Simulation summary

formula & case & functional & remark & ⁷¹Ga NMR quadrupolar coupling parameter C_Q [MHz] & asymmetry parameter of the nuclear quadrupole interaction \\
\hline
am-InGaZnO$_4$ & Ga atom (with a share of the trapped electrons; neighbours O at 1.92, 1.93, 1.95 and 2.02 Å; nearest metal Zn at 3.07 Å; 1.85 Å from the defect) at an O vacancy (charge 0; the missing O was bonded to 3 In and 1 Ga; nearest metals Ga at 1.8 Å, In at 2.0 Å, In at 2.3 Å, In at 2.6 Å and Ga at 3.6 Å) & LAK on r²SCAN geometries & such values missed their lab check; a learned potential made the glass; it may ionize in a larger cell; the sign means little, as η is near 1 & 14.7 & 0.76 \\
am-Ga$_2$O$_3$ & Ga atom (neighbours O at 1.85, 1.91 and 1.94 Å; H at 1.58 Å; nearest metal Ga at 2.69 Å; 1.58 Å from the defect) at interstitial H (charge -1; as H on metal; nearest metals Ga at 1.6 Å, Ga at 2.1 Å, Ga at 2.8 Å, Ga at 2.8 Å and Ga at 3.5 Å) & LAK on r²SCAN geometries & such values missed their lab check; a learned potential made the glass; usually not the lowest form at this charge & -21.6 & 0.30 \\